reaction Ru(PhEt)(chd)* → Ru(PhEt)* + chd* on Ru(0001) precovered with 7.5 O per nm², 1.59 nm² cell, PhEt: ethylbenzene, chd: 1,3-cyclohexadiene
functional: optB88-vdW//rev-vdW-DF2
remark: the same calculation in rev-vdW-DF2 missed its lab check on clean surfaces' barriers; the path may rise further; only an estimate, as no saddle converged
barrier height from the adsorbed reactant to the transition state: 1.08 eV

surface reaction cyclo[C(CH3)(O)CHCCHCH](ads) → cyclo[C(CH3)(O)CHCCCH](ads) + H(ads) on Rh(100)
functional: RPBE//rev-vdW-DF2
barrier height from the adsorbed reactant to the transition state: 0.63 eV